DFT results

formula, symmetry, case, method, ionization potential [eV]
SiGe, #166, "(0001) facet, 6.4 Å film, hydrogen-capped", HSE06@PBE, 5.10
HgS, -, "(110)-oriented slab, about 12 Å thick", DFT-PBEsol, 5.51
SiO2, -, "(110)-oriented slab, about 12 Å thick, with Se for the outermost O", PBEsol+D3(BJ), 6.60
wurtzite MgTe, -, "(10-10) facet, 8.0 Å film", DFT-PBEsol, 5.97
ZnHgTe2, R3m, "(11-20) surface, 11.3 Å film", PBEsol+U, 5.15
InAl2Sb3, #119, "(100) facet, 4.4 Å film", DFT-r2SCAN, 5.18
CdSnP2, #160, "(11-20) facet, 8.5 Å film", DFT-PBE, 5.13
BaSiN2, #64, "(001) facet, 3.8 Å film", DFT-PBEsol, 2.90
MgZn2Se3, #44, "(010) facet, 18.3 Å film", TPSS, 6.08
B2NP, #160, "(11-20) facet, 7.3 Å film", LAK, 5.25
CdO, F-43m, "(110) surface, 7.2 Å film", PBE+D3, 5.69
Cs2AuCuO2, #12, "(010) facet, 5.8 Å film", DFT-PBEsol, 2.09